DFT results

r2SCAN predicts that an O vacancy with added 2 H near the interface of amorphous SiO2 on amorphous InGaZnO4 (model 2) (1.2 angstroms inside the InGaZnO4 (amorphous) from interface 1) (remark: one site in one model; one charge is only metastable; the glass itself may hold the carrier; the passivant doesn't stay bonded at the defect; the defect moves or rebonds away from this site; includes a wider rearrangement of the stack; an unsure charge correction; the same calculation in HSE06 missed its lab check) has a +4/+2 CTL referenced to the VBM of amorphous InGaZnO4 of 2.19 eV.